Calculated properties

* titanium silicon carbide (Ti3SiC2) (P6_3/mmc), vacancy-mediated migration of Au, occupying the Si lattice site, associated with a missing Si atom: r²SCAN (remark: not checked against measurements) solute-vacancy binding energy (positive if they attract) -0.02 eV